At the scalar-relativistic LDA level, an isolated Fe⁰–Re⁰ atom pair (lowest electronic state found, relative to the separated-atom limit) (remark: not checked against measurements; lacks spin-orbit coupling, which matters here) shows an interaction energy (1.6 Å apart) of -1.243 eV, an interaction energy (1.8 Å apart) of -3.705 eV and an interaction energy (2 Å apart) of -3.597 eV.

At the scalar-relativistic r2SCAN level, an isolated Lu⁰–Hf⁰ atom pair (lowest electronic state found, relative to the separated-atom limit) (remark: not checked against measurements; lacks spin-orbit coupling, which matters here) shows an interaction energy (1.1 Å apart) of 153.6 eV, an interaction energy (1.2 Å apart) of 95.29 eV, an interaction energy (1.3 Å apart) of 59.80 eV, an interaction energy (1.4 Å apart) of 37.86 eV, an interaction energy (1.5 Å apart) of 23.89 eV and an interaction energy (1.6 Å apart) of 14.92 eV.

At the scalar-relativistic CCSD(T) level, an isolated Kr⁰–Ag⁰ atom pair (lowest electronic state found, relative to the separated-atom limit) (remark: not checked against measurements) shows an interaction energy (3 Å apart) of 0.091 eV.

According to scalar-relativistic PBE0, an isolated Ne⁰–Co⁰ atom pair (lowest electronic state found, relative to the separated-atom limit) (remark: not checked against measurements) has an interaction energy (1 Å apart) of 42.60 eV, an interaction energy (1.1 Å apart) of 26.30 eV, an interaction energy (1.2 Å apart) of 16.34 eV, an interaction energy (1.3 Å apart) of 10.13 eV, an interaction energy (1.4 Å apart) of 6.444 eV and an interaction energy (1.5 Å apart) of 4.236 eV.

At the scalar-relativistic MP2 level, an isolated pair of neutral B and I atoms (lowest electronic state found, relative to the separate atoms) (remark: not checked against measurements) shows an interaction energy (1.8 Å apart) of -2.853 eV and an interaction energy (2 Å apart) of -3.747 eV.

At the scalar-relativistic LDA level, an isolated Fe⁰–Te⁰ atom pair (lowest electronic state found, relative to the separated-atom limit) (remark: not checked against measurements) shows an interaction energy (2.2 Å apart) of -3.996 eV.

According to scalar-relativistic LDA, an isolated He⁰–Be⁰ atom pair (lowest electronic state found, relative to the separated-atom limit) (remark: not checked against measurements) has an interaction energy (0.6 Å apart) of 24.50 eV, an interaction energy (0.7 Å apart) of 14.82 eV, an interaction energy (0.8 Å apart) of 9.283 eV, an interaction energy (0.9 Å apart) of 6.085 eV, an interaction energy (1 Å apart) of 4.210 eV and an interaction energy (1.1 Å apart) of 3.080 eV.

According to scalar-relativistic Hartree-Fock, an isolated Be⁰–Ar⁰ atom pair (lowest electronic state found, relative to the separated-atom limit) (remark: not checked against measurements) has an interaction energy (3.5 Å apart) of 0.074 eV.

According to scalar-relativistic LDA, an isolated He⁰–Tc⁰ atom pair (lowest electronic state found, relative to the separated-atom limit) (remark: not checked against measurements) has an interaction energy (1.3 Å apart) of 3.182 eV, an interaction energy (1.4 Å apart) of 1.904 eV, an interaction energy (1.5 Å apart) of 1.230 eV, an interaction energy (1.6 Å apart) of 0.921 eV, an interaction energy (1.8 Å apart) of 0.572 eV and an interaction energy (2 Å apart) of 0.312 eV.

According to scalar-relativistic CCSD(T), an isolated O⁰–Rh⁰ atom pair (lowest electronic state found, relative to the separated-atom limit) (remark: not checked against measurements) has an interaction energy (1.3 Å apart) of 2.700 eV, an interaction energy (1.4 Å apart) of -1.063 eV and an interaction energy (1.5 Å apart) of -3.052 eV.

At the scalar-relativistic LDA level, an isolated pair of neutral Ar and Pt atoms (lowest electronic state found, relative to the separate atoms) (remark: not checked against measurements) shows an interaction energy (0.3 Å apart) of 8098.6 eV, an interaction energy (0.35 Å apart) of 5435.9 eV, an interaction energy (0.4 Å apart) of 3758.8 eV, an interaction energy (0.45 Å apart) of 2653.1 eV, an interaction energy (0.5 Å apart) of 1916.8 eV and an interaction energy (0.6 Å apart) of 1069.2 eV.

At the scalar-relativistic CCSD(T) level, an isolated Ge⁰–Tc⁰ atom pair (lowest electronic state found, relative to the separated-atom limit) (remark: not checked against measurements) shows an interaction energy (0.45 Å apart) of 2908.7 eV, an interaction energy (0.5 Å apart) of 2126.7 eV, an interaction energy (0.6 Å apart) of 1112.8 eV, an interaction energy (0.7 Å apart) of 626.6 eV, an interaction energy (0.8 Å apart) of 377.5 eV and an interaction energy (0.9 Å apart) of 236.9 eV.